Calculations on GdCl2 in R3m with r²SCAN+rVV10 yield an effective density of states for holes at T = 300 K of 6.3e+18 cm^-3.
Calculations on RbCuGaF6 in C2 with r²SCAN yield an effective density of states for holes at T = 300 K of 1.4e+21 cm^-3, a splitting between the top valence band and the next same-spin band of 0.98 eV and an absolute energy difference between the majority- and minority-spin VBMs of 0.77 eV.
With r²SCAN, we obtain for Cd2RhF8 in C2/m an effective density of states for holes at T = 300 K of 1.7e+21 cm^-3, a splitting between the top valence band and the next same-spin band of 0.26 eV and an absolute energy difference between the majority- and minority-spin VBMs of 0.28 eV.
Calculations on Ce4MgTi3O12 in P-1 with r²SCAN+U yield an effective density of states for holes at T = 300 K of 3.4e+20 cm^-3 and a splitting between the top valence band and the next same-spin band of 0.09 eV.
Calculations on Cu2O(SeO3) in P213 with r²SCAN yield an effective density of states for holes at T = 300 K of 1.2e+21 cm^-3, a splitting between the top valence band and the next same-spin band of 0.00 eV and an absolute energy difference between the majority- and minority-spin VBMs of 0.22 eV.
Calculations on CaAgCrCl6 in P-31c with r²SCAN+U yield an effective density of states for holes at T = 300 K of 4.7e+20 cm^-3, a splitting between the top valence band and the next same-spin band of 0.00 eV and an absolute energy difference between the majority- and minority-spin VBMs of 0.01 eV.
With r²SCAN, we obtain for Ba2CePuO6 in P21/c an effective density of states for holes at T = 300 K of 4.9e+20 cm^-3, a splitting between the top valence band and the next same-spin band of 0.00 eV and an absolute energy difference between the majority- and minority-spin VBMs of 1.67 eV.
With r²SCAN+rVV10, we obtain for CsNaPaS3 in P21/m an effective density of states for holes at T = 300 K of 1e+21 cm^-3, a splitting between the top valence band and the next same-spin band of 0.00 eV and an absolute energy difference between the majority- and minority-spin VBMs of 2.21 eV.